We ran HSE on Ir7CoRu4 (#5) and found that its mean atomic volume is 13.4 Å^3/atom.
When CuCaSrP2 (#36) is calculated with r²SCAN, the mean atomic volume is 22.6 Å^3/atom.
We ran GGA-PBEsol on cubic Laves phase Al2U and found that its mean atomic volume is 18.4 Å^3/atom.
We ran PET-OMat-S (machine-learned potential) on ZnMg2BN3 (#194) ((0001) biaxial strain, ε = -0.75%) and found that its mean atomic volume is 12.3 Å^3/atom.
When Ga4Au3NiCa2 (#115) ((100) biaxial strain, ε = +2.4%) is calculated with GGA-PBEsol, the calculated electronic band gap is 0.00 eV.
We ran r²SCAN on Cd4ZnSTe4 (R3m) and found that its formation enthalpy is -0.58 eV/atom.
We ran MACE-MPA-0 (machine-learned potential) on TaNb3Mo3Al (R3) and found that its elastic constant C44 is 85.26 GPa, its Voigt-Reuss-Hill Poisson ratio ν_VRH is 0.351, its longitudinal acoustic velocity (polycrystalline average) is 5.345 km s⁻¹, its S-wave velocity of the polycrystalline material is 2.559 km s⁻¹ and its Debye temperature ΘD from the average sound velocity is 333.2 K.
We ran r2SCAN+rVV10 on AlB2N3 (#176) and found that its conduction-band effective mass is 0.42 mₑ.
When ScKSiSe2S2 (#4) (same cell size and shape as KYSiSe2S2) is calculated with SCAN+rVV10 (remark: doubtful), the conduction-band effective mass is 2.94 mₑ.
When RuMn7 (#229) is calculated with r²SCAN (remark: doubtful), the mean atomic volume is 15.0 Å^3/atom.
We ran r²SCAN on Zr4NO (I41md) (-3% uniaxial strain along [001]) (remark: doubtful: the average over energy may be far from the value at the Fermi level itself, and can even change the other way) and found that its N(E) within ~0.4 eV of EF is 0.456 states/eV per atom.
We ran HSE on L10 IrNb ((100) biaxial strain, ε = -2.4%) and found that its N(E) within ~0.2 eV of EF is 0.602 states/eV per atom and its Fermi velocity averaged over the Fermi surface is 8.127 10⁵ m/s.
We ran PET-OMAD-S (machine-learned potential) on GaSc5As6 (#123) and found that its incompressibility is 84 GPa.
We ran r²SCAN on ZnPd2Ni4Nb (#115) and found that its N(E) within ~0.2 eV of EF is 0.704 states/eV per atom.
When Pt2LaSrP2 (#164) ((0001) biaxial strain, ε = -1%) is calculated with PET-OMat-S (machine-learned potential), the mean atomic volume is 21.6 Å^3/atom.
We ran GGA-PBEsol on AgPtF4 (#12) and found that its calculated electronic band gap is 0.00 eV.
We ran r2SCAN+D3(BJ) on CdGeO3 (#167) (remark: doubtful: it includes the strain energy of another functional's geometry) and found that its formation enthalpy is -1.60 eV/atom.
When V2MoBaO8 (#164) is calculated with r²SCAN, the polycrystalline shear modulus in the Voigt-Reuss-Hill approximation is 27.45 GPa, the VRH-averaged elastic modulus E is 72.89 GPa, the elastic constant C11 is 135.3 GPa, the elastic constant C12 is 77.64 GPa, the elastic constant C13 is 37.55 GPa and the elastic constant C33 is 89.73 GPa.
We ran GGA-PBEsol on Fe4RuTi5 (#123) and found that its mean atomic volume is 12.7 Å^3/atom.
When ordered Sn3.5Ge2.5Pb (#8) is calculated with N12, the N(E) within ~0.4 eV of EF is 0.131 states/eV per atom.
When Au6Pd2Cr (#12) is calculated with MS-PBEl, the N(E) within ~0.2 eV of EF is 0.445 states/eV per atom, the DOS spin polarization near EF is 27.34 % and the largest atomic spin magnetic moment is 3.593 μ_B.
We ran r²SCAN on Mn3VTa2 (#194) (remark: doubtful) and found that its net magnetization is 0.69 μB/atom.
We ran EV93 on CuAg2PTe4 (#82) (remark: doubtful: the gap is so narrow that the bands may be crossed or inverted) and found that its calculated minimum direct band gap is 0.049 eV.
When NiCoAl3 (#156) is calculated with PET-OMat-S (machine-learned potential), the polycrystalline shear modulus in the Voigt-Reuss-Hill approximation is 78.06 GPa, the VRH-averaged elastic modulus E is 196.3 GPa, the elastic constant C11 is 232.8 GPa, the elastic constant C12 is 93.24 GPa, the elastic constant C13 is 73.34 GPa and the elastic constant C33 is 269.2 GPa.
When PdMnP (#59) (90° magnetic spiral) is calculated with DFT-LDA, the net magnetization is 0.00 μB/atom.
When Mo2Se3Te (Cm) is calculated with HSE06+D3(BJ) (remark: doubtful: it includes the strain energy of another functional's geometry), the relative energy vs. Pm ordering is 37.15 meV per atom.
When a freestanding sheet of TiOCl is calculated with r²SCAN, the mean distance to the closest neighbouring atom is 2.146 Å, the thickness between the outermost atoms is 4.941 Å, the a-axis length is 3.259 Å, the b-axis lattice constant is 4.013 Å and the mean bond length between the Ti site and its 6 nearest neighbours is 2.162 Å.
When Sn2HfSSe5 (#156) (+1.5% strain along the [1-100] axis, no transverse cell relaxation) is calculated with HSE06+D3, the calculated minimum direct band gap is 1.745 eV, the mh* (harmonic average over directions) is 0.519 mₑ, the E_strain is 1.998 meV per atom and the σ (uniaxial, tension positive) is 1.696 GPa.
We ran HLE17 on RhRbS2 (#166) and found that its conduction-band effective mass is 0.52 mₑ.
We ran evGW@r2SCAN on Al5InP2As4 (#8) and found that its calculated electronic band gap is 1.95 eV.
We ran rMS-RPBEl on MoH3F3 (#160) (pressurized to 12 GPa) and found that its mh* (harmonic average over directions) is 1.497 mₑ.
When PbIr2 (#62) is calculated with GGA-PBEsol, the N(E) within ~0.4 eV of EF is 0.680 states/eV per atom, the polycrystalline shear modulus in the Voigt-Reuss-Hill approximation is 52.16 GPa, the VRH-averaged elastic modulus E is 143.1 GPa, the Voigt-Reuss-Hill Poisson ratio ν_VRH is 0.371, the longitudinal acoustic velocity (polycrystalline average) is 3.629 km s⁻¹ and the S-wave velocity of the polycrystalline material is 1.641 km s⁻¹.